Computed values

crystal	system	theory	remark	result
CH<sub>3</sub>N(C)CH<sub>2</sub>CH(ads) → CH<sub>3</sub>N(C)CH<sub>2</sub>C(ads) + H(ads) on CoAl(110) with mixed Al/Co termination	-	RPBE//rev-vdW-DF2	not checked against measurements; the program warned about an electronic state	ΔE<sub>r</sub> (each adsorbed species calculated separately) -0.65 eV
otherwise H-terminated Si(001)-(2×1) with rebonded SB steps	reaction AsH2* + H* → AsH* + H2(g) (elimination from an adsorbed fragment; the group's H leaves with the other site's H) at two neighbouring rebonded atoms at a step's foot (Si-AsH2 and Si-H), 4.73 nm² cell	r2SCAN+rVV10	not checked against measurements; the path's product lies well above the lowest	ΔE<sub>rxn</sub> (adsorbed products, before desorption) 2.00 eV
surface reaction CH<sub>3</sub>CCH_ads → CH<sub>2</sub>CCH_ads + H_ads on single-crystal W(110)	-	RPBE//rev-vdW-DF2	not checked against measurements	ΔE<sub>r</sub> (each adsorbed species calculated separately) 0.18 eV
surface reaction Cp(ads) → CHCHCHCHCH(ads) on Ru(0001)	-	optB88-vdW//rev-vdW-DF2	not checked against measurements	ΔE<sub>r</sub> (each adsorbed species calculated separately) 0.02 eV
surface reaction HN(CH<sub>3</sub>)<sub>2</sub>* → N(CH<sub>3</sub>)<sub>2</sub>* + H* on the Si-terminated PtSi(011) surface (axes b < a < c)	-	rev-vdW-DF2	not checked against measurements	ΔE<sub>r</sub> (each adsorbed species calculated separately) -0.39 eV
methylated amorphous SiO2 (a model of SiOCH), with 2.8 Si-CH3 and 1.4 OH per nm²	reaction [CH2O3S]H* + RuO4 → [CH2O3S]ORuO2(OH)* at a full inhibitor layer of methanesulfonic acid (bound by MeSO3H + OH* → CH3SO3* + H2O; 0.7 per nm²), 1.45 nm² cell	r2SCAN+rVV10	not checked against measurements; one patch of a glass that a learned potential made; the slab may have a lower form	E(adsorbed products) − E(separated reactants) -0.84 eV
the reaction MoO(NH)Cl* → MoONCl* + H* on Mo/N-terminated β-Mo2N(001)	-	rev-vdW-DF2	this method puts whole depositions too far uphill	ΔE<sub>r</sub> (each adsorbed species calculated separately) -0.22 eV
a-TiO<sub>2</sub> (4.1 OH/nm²)	reaction O-H* + HfCl4 → O-HfCl3* + HCl at a full inhibitor layer of 3-hexyne (bound by hexyne + H* → C6H11*; 2.7 per nm²), 1.46 nm² cell	rev-vdW-DF2//r2SCAN+rVV10	not checked against measurements; one patch of a glass that a learned potential made	E(adsorbed products) − E(separated reactants) -0.77 eV